Relaxed structures from a DFT study of these cases:
- bulk polar (Pca21) Hf0.5Zr0.5O2; ordered alloy, stress-free
- bulk hcp Ru; stress-free
- a shorted capacitor of polar (Pca21) Hf0.5Zr0.5O2 (111) between Ru(0001) electrodes; 6 cation planes thick, ordered alloy, hcp Ru strained to fit the film, abrupt single-domain model

They can include metastable forms, forms that only their symmetry keeps from distorting, and reference structures, such as a clean host or a free molecule. Many lattices were held, and may come from another functional. Learned potentials proposed many of the starting structures, and made any amorphous part.

A periodic stack of film and electrode (10 Hf, 4 In, 46 O, 42 Ru and 10 Zr atoms), relaxed in r2SCAN+rVV10 with its third lattice vector free:
112
Lattice="-3.4862 6.227 0 -7.2698 0 0 2.7794 0.5911 30.6783" pbc="T T T"
Hf -8.94 3.228 0.164
O -3.495 1.996 0.469
O -6.927 2.948 0.949
O -9.03 5.381 0.917
O -0.641 0.406 1.694
O -4.57 3.776 1.898
O -6.799 6.222 2.057
O -1.849 3.203 2.256
O -5.462 1.179 2.735
Hf -3.542 2.044 2.762
Zr -7.277 2.096 2.901
Zr -8.663 5.281 3.009
Hf -5.156 5.35 3.094
O -6.917 4.112 3.486
O -1.76 1.203 3.796
O -3.216 5.122 3.863
O -4.105 2.552 4.615
O -8.047 5.866 4.931
O -6.82 2.115 5.044
O -5.337 5.328 5.213
O -1.683 3.31 5.626
Hf -7.006 4.144 5.736
Zr -1.397 1.175 5.932
Zr -3.497 4.218 5.859
Hf -5.16 1.256 6.035
O -3.138 6.23 6.431
O -5.23 3.324 6.749
O -3.214 1.039 6.811
O -7.586 4.652 7.585
O -0.781 1.77 7.856
O -3.026 4.228 7.99
O -5.339 1.222 8.15
O -5.17 5.429 8.56
Hf -3.232 6.27 8.682
Zr -6.987 6.335 8.778
Zr -4.886 3.295 8.889
Hf -1.359 3.369 9.001
O -3.128 2.118 9.385
O -8.726 5.456 9.693
O -6.69 3.154 9.776
O -0.364 0.592 10.51
O -4.233 3.915 10.788
O -6.519 6.321 10.916
O -1.542 3.355 11.133
O -5.145 1.352 11.527
Hf -3.212 2.156 11.595
Zr -6.994 2.175 11.8
Zr -8.316 5.424 11.811
Hf -4.877 5.466 11.934
O -6.614 4.19 12.351
O -2.891 5.456 12.639
O -1.531 1.323 12.658
O -3.736 2.774 13.44
O -7.784 5.995 13.764
O -6.633 2.091 13.973
O -4.972 5.378 14.082
In -3.13 4.467 14.529
In -6.752 4.323 14.665
In -1.242 1.285 14.798
In -4.76 1.501 14.809
O -1.443 3.461 15.175
O -2.461 6.093 16.07
Ru -2.139 0.582 17.312
Ru 0.542 1.506 17.276
Ru -4.109 2.403 17.309
Ru -1.484 3.244 17.312
Ru -6.137 4.141 17.34
Ru -3.629 4.973 17.325
Ru -8.082 5.89 17.282
Ru -1.016 1.747 19.336
Ru -7.704 4.437 19.348
Ru -3.657 0.867 19.369
Ru -5.674 2.644 19.362
Ru -3.048 3.56 19.377
Ru -5.097 5.312 19.39
Ru -2.472 6.21 19.39
Ru -2.091 0.591 21.474
Ru 0.524 1.472 21.465
Ru -4.116 2.366 21.477
Ru -1.495 3.244 21.478
Ru -6.166 4.139 21.455
Ru -3.53 5.03 21.476
Ru -8.189 5.911 21.46
Ru -3.652 0.854 23.601
Ru -1.005 1.756 23.596
Ru -5.687 2.646 23.602
Ru -3.06 3.536 23.592
Ru -0.434 4.44 23.618
Ru -5.102 5.297 23.609
Ru -2.461 6.209 23.636
Ru -2.072 0.58 25.687
Ru 0.526 1.455 25.744
Ru -4.134 2.356 25.689
Ru -1.502 3.248 25.694
Ru -6.182 4.115 25.743
Ru -3.518 5.014 25.717
Ru -0.927 5.918 25.77
Ru -3.538 0.948 27.724
Ru -1.018 1.734 27.711
Ru -3.037 3.528 27.684
Ru -5.071 5.282 27.691
Ru -5.665 2.58 27.754
Ru -0.484 4.422 27.8
Ru -2.546 6.164 27.85
O -5.029 5.046 29.651
O -2.838 1.654 29.828
O 1.722 2.218 29.79
O -0.496 4.779 29.9
O -2.673 5.932 30.191
Hf -0.741 6.783 30.54
Zr -2.398 3.779 30.607
Zr -4.555 6.788 30.641

A periodic stack of film and electrode (10 Hf, 4 In, 46 O, 42 Ru and 10 Zr atoms), relaxed in r2SCAN+rVV10 with its third lattice vector free:
112
Lattice="-3.4862 6.227 0 -7.2698 0 0 -2.6982 0.1486 30.7977" pbc="T T T"
In -5.115 3.315 0.162
O -3.386 2.07 0.474
O -6.972 2.468 0.665
O -8.943 5.382 0.67
O -0.653 0.296 1.74
O -4.596 3.686 2.124
O -6.79 6.224 2.127
O -9.057 3.225 2.226
O -5.448 1.148 2.719
Hf -3.467 2.008 2.739
Zr -7.281 2.036 2.833
Zr -8.648 5.264 2.881
Hf -5.16 5.344 3.102
O -6.937 4.066 3.453
O -1.699 1.215 3.824
O -10.437 5.087 3.898
O -4.031 2.463 4.648
O -8.055 5.79 4.928
O -6.788 2.082 5.05
O -5.328 5.306 5.216
O -8.924 3.247 5.732
Hf -6.995 4.106 5.683
Zr -3.456 4.182 5.791
Zr -1.361 1.133 5.918
Hf -5.116 1.207 5.984
O -10.398 6.196 6.457
O -5.184 3.303 6.74
O -3.18 0.96 6.835
O -7.532 4.589 7.602
O -8.05 1.694 7.918
O -10.273 4.201 8.011
O -5.317 1.185 8.138
O -5.141 5.381 8.622
Hf -10.464 6.223 8.652
Zr -3.465 0.069 8.752
Zr -4.855 3.257 8.829
Hf -8.607 3.338 8.949
O -3.133 2.085 9.398
O -8.679 5.426 9.713
O -6.658 3.09 9.795
O -7.558 0.492 10.561
O -4.239 3.857 10.811
O -3 0.066 10.959
O -8.791 3.315 11.104
O -5.143 1.258 11.581
Hf -3.203 2.122 11.571
Zr -6.966 2.17 11.692
Zr -8.326 5.365 11.806
Hf -4.808 5.44 11.928
O -6.569 4.191 12.388
O -8.727 1.321 12.67
O -10.132 5.286 12.776
O -3.866 2.754 13.374
O -7.638 5.976 13.777
O -6.548 2.16 13.869
O -4.989 5.47 14.134
O -8.587 3.482 14.472
Hf -6.68 4.225 14.534
Zr -8.299 1.265 14.743
Zr -10.466 4.248 14.681
Hf -4.844 1.336 14.774
O -6.499 0.109 15.363
O -2.925 1.601 15.475
O -5 3.358 15.504
Ru -5.908 0.363 17.431
Ru -3.117 1.331 17.497
Ru -7.847 2.281 17.536
Ru -5.232 3.173 17.527
Ru -7.285 4.87 17.521
Ru -9.826 4.008 17.591
Ru -11.914 5.77 17.558
Ru -4.754 1.61 19.511
Ru -7.364 0.737 19.565
Ru -9.387 2.491 19.587
Ru -6.787 3.408 19.588
Ru -4.153 4.285 19.58
Ru -8.806 5.183 19.583
Ru -6.205 6.052 19.559
Ru -5.809 0.45 21.664
Ru -3.205 1.322 21.666
Ru -7.845 2.214 21.671
Ru -5.22 3.098 21.67
Ru -9.879 3.989 21.68
Ru -7.257 4.883 21.68
Ru -11.92 5.772 21.669
Ru -7.346 0.716 23.809
Ru -4.742 1.588 23.797
Ru -9.405 2.504 23.803
Ru -6.781 3.384 23.814
Ru -11.417 4.273 23.821
Ru -8.829 5.176 23.802
Ru -6.193 6.058 23.796
Ru -3.186 1.332 25.92
Ru -7.872 2.187 25.882
Ru -5.202 3.078 25.897
Ru -7.273 4.88 25.879
Ru -11.885 5.78 25.91
Ru -5.83 0.434 25.958
Ru -9.868 4 25.968
Ru -6.676 3.457 27.886
Ru -6.195 5.997 27.945
Ru -7.346 0.682 28.022
Ru -4.648 1.586 27.982
Ru -9.512 2.515 27.992
Ru -11.457 4.262 27.978
Ru -8.775 5.229 28.005
O -7.872 2.326 29.112
O -5.865 4.474 29.474
O -8.273 5.31 30.168
In -6.456 0.255 30.599
In -9.956 0.405 30.595
In -11.576 3.416 30.757
